Simulation summary

Au2InGa2 [P63/mmc], neutral point defect V_In, 30-atom cell, from the pure elements by r²SCAN => E_f 1.55 eV
In4Al2As5Sb [Cm], neutral point defect In_Al (next to 4 As), 36-atom cell, from the pure elements by revPBE (remark: doubtful: it includes the strain energy of another functional's geometry) => E_f 0.72 eV
rock salt SnP [Fm-3m], neutral point defect O_i, 32-atom cell, from the pure elements by SevenNet-0 (machine-learned potential) => E_f -1.07 eV
Mn2GaAl2Ge [P4mm], neutral Mn vacancy, 24-atom cell, from the pure elements by GGA-PBE => E_f 1.36 eV
CuPt [P4/mmm], neutral point defect V_Pt (next to 4 Cu and 8 Pt), 24-atom cell, Pt-rich by PET-MAD-S 1.6 (machine-learned potential) => E_f 1.10 eV
GaB6As [C2], neutral point defect V_B (site 3 of 12), 32-atom cell, from the pure elements by r²SCAN => E_f 2.29 eV
Sr2CaF6 [P-3m1], neutral point defect Cu_i, 36-atom cell, from the pure elements by PET-OMat-S+D3(BJ) (machine-learned potential) => E_f 4.88 eV
CdSbSe3, neutral point defect V_Se in a sheet, 30-atom cell, from the pure elements by SCAN (remark: doubtful: it includes the strain energy of another functional's geometry) => E_f -0.13 eV